Relaxed structures from a DFT study of SiH3CH3 adsorbed on Ru/Si-terminated CsCl-type RuSi(110) precovered with 13.4 O per nm²

They can include metastable forms and reference structures, such as a clean host or a free molecule. Learned potentials proposed many of the starting structures, and made any amorphous part.

A slab (CH6O13Ru32Si33), relaxed in rev-vdW-DF2 with the first 32 atoms held:
85
Lattice="10.1525 0 0 -3.3842 9.5719 0 0 0 25" pbc="T T F"
Ru 0.846 1.196 6
Si 3.384 1.196 6
Ru 5.922 1.196 6
Si 8.46 1.196 6
Si 0 3.59 6
Ru 2.538 3.59 6
Si 5.076 3.59 6
Ru 7.614 3.59 6
Ru -0.846 5.982 6
Si 1.692 5.982 6
Ru 4.23 5.982 6
Si 6.768 5.982 6
Si -1.692 8.375 6
Ru 0.846 8.375 6
Si 3.384 8.375 6
Ru 5.922 8.375 6
Si 0 0 8.072
Ru 2.538 0 8.072
Si 5.076 0 8.072
Ru 7.614 0 8.072
Ru -0.846 2.393 8.072
Si 1.692 2.393 8.072
Ru 4.23 2.393 8.072
Si 6.768 2.393 8.072
Si -1.692 4.786 8.072
Ru 0.846 4.786 8.072
Si 3.384 4.786 8.072
Ru 5.922 4.786 8.072
Ru -2.538 7.179 8.072
Si 0 7.179 8.072
Ru 2.538 7.179 8.072
Si 5.076 7.179 8.072
Ru 7.619 3.579 10.038
Ru -0.847 5.979 10.037
Ru 0.855 8.367 10.041
Ru 0.821 1.152 10.089
Si 3.414 1.153 10.065
Ru 5.927 1.185 10.056
Si -0.041 3.604 10.062
Ru 2.507 3.587 10.085
Si 5.139 3.581 10.058
Si 1.666 6.018 10.063
Ru 4.231 5.997 10.124
Ru 5.897 8.37 10.055
Si 8.405 1.204 10.159
Si 6.847 5.997 10.207
Si -1.664 8.313 10.208
Si 3.368 8.428 10.153
Ru 4.199 2.453 12.02
Ru 2.606 0.013 12.085
Ru -0.774 2.392 12.08
Ru 0.832 4.829 12.054
Ru 5.96 4.769 12.082
Ru 2.581 7.144 12.101
Ru 7.463 7.33 12.185
Ru 4.506 9.411 12.249
Si 0.265 0.154 12.38
Si 5.099 6.993 12.377
Si 3.388 4.815 12.548
Si 1.794 2.601 12.56
O -0.819 4.207 13.029
O 4.2 0.769 13.089
O 5.819 2.98 13.052
O 0.867 6.566 13.064
O 2.924 8.696 13.439
O 1.082 1.362 13.515
O 8.055 1.547 13.463
O 2.606 3.708 13.645
Si 7.955 4.991 13.571
O 4.3 5.887 13.562
Si -0.332 7.631 13.567
O -1.512 6.485 14.135
Si 6.837 2.386 14.182
Si 1.741 9.563 14.186
O 7.481 3.814 14.752
O 0.624 8.463 14.756
O 5.93 1.225 14.991
H 0.407 3.853 15.607
H 2.286 6.296 15.605
H 3.181 4.943 16.329
C 2.352 5.647 16.49
Si 0.736 4.734 16.768
H -0.391 5.7 16.943
H 2.596 6.277 17.357
H 0.812 3.878 17.99

A slab (CH6O13Ru32Si33), relaxed in rev-vdW-DF2 with the first 32 atoms held:
85
Lattice="10.1525 0 0 -3.3842 9.5719 0 0 0 25" pbc="T T F"
Ru 0.846 1.196 6
Si 3.384 1.196 6
Ru 5.922 1.196 6
Si 8.46 1.196 6
Si 0 3.59 6
Ru 2.538 3.59 6
Si 5.076 3.59 6
Ru 7.614 3.59 6
Ru -0.846 5.982 6
Si 1.692 5.982 6
Ru 4.23 5.982 6
Si 6.768 5.982 6
Si -1.692 8.375 6
Ru 0.846 8.375 6
Si 3.384 8.375 6
Ru 5.922 8.375 6
Si 0 0 8.072
Ru 2.538 0 8.072
Si 5.076 0 8.072
Ru 7.614 0 8.072
Ru -0.846 2.393 8.072
Si 1.692 2.393 8.072
Ru 4.23 2.393 8.072
Si 6.768 2.393 8.072
Si -1.692 4.786 8.072
Ru 0.846 4.786 8.072
Si 3.384 4.786 8.072
Ru 5.922 4.786 8.072
Ru -2.538 7.179 8.072
Si 0 7.179 8.072
Ru 2.538 7.179 8.072
Si 5.076 7.179 8.072
Ru 5.937 1.201 9.995
Ru 7.63 3.561 10.025
Ru -0.885 5.962 10.01
Ru 0.865 8.354 10.035
Ru 0.861 1.189 10.061
Si 3.448 1.183 10.126
Ru 2.474 3.567 10.129
Si 5.07 3.579 10.094
Ru 4.212 5.936 10.053
Si 1.634 6.021 10.096
Si -1.637 8.379 10.113
Si 3.392 8.403 10.114
Ru 5.957 8.453 10.104
Si 8.501 1.293 10.227
Si -0.067 3.607 10.153
Si 6.753 6.073 10.204
Ru 6.011 4.701 12.001
Ru 2.603 7.176 12.04
Ru 7.503 0.069 12.073
Ru 4.34 2.376 12.057
Ru 0.739 4.963 12.092
Ru -2.44 7.235 12.108
Ru -0.647 9.515 12.114
Ru -0.637 2.446 12.283
Si 1.813 2.917 12.389
Si 6.4 9.526 12.386
Si 3.718 5.04 12.53
Si 6.676 2.226 12.895
O -2.335 9.076 13.142
O 2.646 1.715 13.174
O -0.939 4.371 13.238
O 1.051 6.588 13.21
O 2.669 8.832 13.199
O 2.52 4.199 13.404
Si 4.676 0.105 13.562
Si 7.829 5.257 13.648
O 4.158 6.273 13.646
Si 5.721 6.905 13.56
Si -0.133 7.685 13.597
O 5.463 8.567 13.65
O 6.913 3.686 13.727
H 0.011 1.861 13.828
O 5.351 1.606 13.931
O -1.35 6.701 14.07
O 6.58 5.979 14.648
O 0.581 8.706 14.744
Si -0.364 2.101 15.361
H 8.348 2.434 15.506
H 0.63 4.376 15.529
H 1.844 3.111 15.844
H -0.077 0.733 15.87
C 0.797 3.402 16.008
H 0.63 3.51 17.091

A slab (CH6O13Ru32Si33), relaxed in rev-vdW-DF2 with the first 32 atoms held:
85
Lattice="10.1525 0 0 -3.3842 9.5719 0 0 0 25" pbc="T T F"
Ru 0.846 1.196 6
Si 3.384 1.196 6
Ru 5.922 1.196 6
Si 8.46 1.196 6
Si 0 3.59 6
Ru 2.538 3.59 6
Si 5.076 3.59 6
Ru 7.614 3.59 6
Ru -0.846 5.982 6
Si 1.692 5.982 6
Ru 4.23 5.982 6
Si 6.768 5.982 6
Si -1.692 8.375 6
Ru 0.846 8.375 6
Si 3.384 8.375 6
Ru 5.922 8.375 6
Si 0 0 8.072
Ru 2.538 0 8.072
Si 5.076 0 8.072
Ru 7.614 0 8.072
Ru -0.846 2.393 8.072
Si 1.692 2.393 8.072
Ru 4.23 2.393 8.072
Si 6.768 2.393 8.072
Si -1.692 4.786 8.072
Ru 0.846 4.786 8.072
Si 3.384 4.786 8.072
Ru 5.922 4.786 8.072
Ru -2.538 7.179 8.072
Si 0 7.179 8.072
Ru 2.538 7.179 8.072
Si 5.076 7.179 8.072
Ru 5.943 1.22 10.009
Ru 7.64 3.611 9.998
Ru -0.813 5.996 9.995
Ru 0.861 8.389 10.017
Si 3.342 1.083 10.143
Ru 0.845 1.235 10.079
Si 5.03 3.546 10.083
Si -0.035 3.568 10.097
Ru 2.524 3.644 10.109
Si 6.751 5.922 10.106
Si 1.657 5.968 10.104
Ru 4.262 6.027 10.101
Si 3.34 8.368 10.132
Ru 5.939 8.417 10.076
Si 8.405 1.175 10.152
Si -1.727 8.306 10.171
Ru 7.591 6.904 12.043
Ru 4.142 2.138 12.056
Ru 5.963 4.621 12.076
Ru 0.659 4.702 12.099
Ru 2.381 7.064 12.099
Ru -0.961 9.41 12.083
Ru 4.219 9.499 12.127
Ru 9.152 2.287 12.154
Si 1.171 1.698 12.726
Si 2.854 4.011 12.672
Si 4.601 6.403 12.703
Si 6.369 8.74 12.714
O 5.893 2.799 12.871
O 2.504 8.886 13.057
O -0.915 4.064 13.176
O 0.778 6.45 13.178
Si -0.585 7.369 13.445
O 0.579 0.278 13.591
Si 4.662 0.299 13.648
O 7.961 1.413 13.597
O 3.691 5.187 13.584
O 5.385 7.607 13.632
O 1.965 2.886 13.662
Si 7.823 4.811 13.701
Si 6.673 2.256 14.209
O 0.138 8.728 14.235
O -1.647 6.293 14.283
O 5.566 1.187 14.822
O 7.274 3.667 14.857
H 1.28 4.928 15.522
H -0.224 2.225 15.628
C 0.8 4.679 16.479
H -0.186 5.165 16.509
H 1.968 2.148 16.655
Si 0.634 2.82 16.697
H 1.412 5.108 17.286
H -0.004 2.515 18.014

A slab (O13Ru32Si32), relaxed in rev-vdW-DF2 with the first 32 atoms held:
77
Lattice="10.1525 0 0 -3.3842 9.5719 0 0 0 25" pbc="T T F"
Ru 0.846 1.196 6
Si 3.384 1.196 6
Ru 5.922 1.196 6
Si 8.46 1.196 6
Si 0 3.59 6
Ru 2.538 3.59 6
Si 5.076 3.59 6
Ru 7.614 3.59 6
Ru -0.846 5.982 6
Si 1.692 5.982 6
Ru 4.23 5.982 6
Si 6.768 5.982 6
Si -1.692 8.375 6
Ru 0.846 8.375 6
Si 3.384 8.375 6
Ru 5.922 8.375 6
Si 0 0 8.072
Ru 2.538 0 8.072
Si 5.076 0 8.072
Ru 7.614 0 8.072
Ru -0.846 2.393 8.072
Si 1.692 2.393 8.072
Ru 4.23 2.393 8.072
Si 6.768 2.393 8.072
Si -1.692 4.786 8.072
Ru 0.846 4.786 8.072
Si 3.384 4.786 8.072
Ru 5.922 4.786 8.072
Ru -2.538 7.179 8.072
Si 0 7.179 8.072
Ru 2.538 7.179 8.072
Si 5.076 7.179 8.072
Ru 7.621 3.58 10.039
Ru -0.845 5.981 10.037
Ru 0.857 8.371 10.04
Ru 0.828 1.165 10.1
Si 3.41 1.151 10.065
Ru 5.931 1.189 10.056
Si -0.041 3.603 10.062
Ru 2.52 3.601 10.079
Si 5.129 3.581 10.063
Si 1.666 6.016 10.062
Ru 4.251 6.01 10.103
Ru 5.909 8.384 10.054
Si 8.408 1.199 10.156
Si 6.842 5.988 10.209
Si -1.672 8.305 10.209
Si 3.365 8.425 10.156
Ru 4.173 2.436 12.034
Ru 0.823 4.804 12.049
Ru -0.777 2.377 12.088
Ru 5.947 4.743 12.086
Ru 2.577 7.122 12.091
Ru -0.796 9.566 12.087
Ru 7.441 7.304 12.189
Ru 4.497 9.385 12.245
Si 0.234 0.105 12.382
Si 5.06 6.931 12.383
Si 1.737 2.507 12.58
Si 3.308 4.723 12.581
O -0.815 4.187 13.046
O 0.859 6.551 13.048
O 4.2 0.74 13.078
O 5.794 2.963 13.063
O 8.038 1.531 13.447
O 2.92 8.67 13.439
O 1.022 1.273 13.549
Si 7.946 4.967 13.566
O 4.23 5.807 13.557
Si -0.341 7.605 13.566
O 2.476 3.648 13.676
O -1.519 6.459 14.139
Si 6.823 2.364 14.18
Si 1.735 9.535 14.182
O 7.476 3.788 14.749
O 0.613 8.44 14.751
O 5.924 1.198 14.988
